First-principles data

## Mo$_{3}$S$_{4}$Te$_{2}$ (#8), freestanding sheet, 1L
PBE results
remark: doubtful
electron affinity (EA): 3.33 eV

## L12 YIn$_{3}$
PBEsol results
near-Fermi-level density of states (DOS, window half-width ≈ 0.4 eV): 0.432 states/eV per atom

## Cs₂PtCl₃F₃ (Fmm2)
r2SCAN results
remark: doubtful
direction-averaged hole mass m$_{h}$ (harmonic mean): 2.917 m0

## BaCa$_{2}$Sb$_{2}$ (#164)
PET-OMat-S (machine-learned potential) results
volume per atom: 39.6 Å3/atom

## Se2S7 (P1)
PBE+D3(BJ) results
formation enthalpy: -0.05 eV/atom

## lautite (CuAsS), (100) face, film thickness 5.6 Å
PBE+D3 results
ionisation energy: 4.52 eV

## NaLiCu$_{2}$Se$_{2}$ (#99)
PBEsol results
length of lattice vector a: 3.924 Å
lattice parameter c: 6.749 Å

## ZrNCl (R-3m), sheet, 1 layer
r2SCAN results
electron affinity (EA): 4.71 eV

## L12 PtAu$_{3}$, (111) face, film thickness 4.7 Å
WC results
remark: doubtful: the k-mesh, or the interpolation on it, may be too coarse
near-Fermi-level density of states (DOS, window half-width ≈ 0.2 eV): 0.559 states/eV per atom

## zinc-blende gallium mononitride (#216), (110) face, film thickness 6.4 Å
vdW-DF results
ionisation energy: 5.83 eV
experimental value: GaN (P63mc): ionisation energy = 7.5 eV (p-type; sum of electron affinity and band gap)

## SnSiO$_{4}$ (#113), (100) face, film thickness 6.8 Å
r2SCAN results
electron affinity (EA): 5.26 eV

## titanium orthosilicate (#65), (100) face, film thickness 9.4 Å
PBEsol results
ionisation energy: 7.48 eV

## Ni$_{2}$Al$_{5}$ (#194), neutral C at an interstitial site, 28-atom supercell, Al-rich conditions
rSCAN results
remark: doubtful: it includes the strain energy of another functional's geometry
defect formation enthalpy ΔH$_{f}$: 1.45 eV

## Hf$_{2}$ZrTaSi$_{8}$ (#21)
SevenNet-l3i5 (machine-learned potential) results
formation enthalpy: -0.54 eV/atom

## NbWS$_{4}$ (#160)
vdW-DF-cx results
near-Fermi-level density of states (DOS, window half-width ≈ 0.4 eV): 0.358 states/eV per atom

## GeSiO$_{4}$ (#14), (010) face, film thickness 6.5 Å
HSE06@PBE results
calculated lowest direct bandgap: 4.884 eV